First-principles data

monoclinic ZrO2 [P21/c], Sr on Zr's site next to interstitial F by DFT (r2SCAN) (remark: Sr_Zr–F_i can rearrange into a lower defect) -> metastable triple acceptor level (2−/3−) above Ev 1.12 eV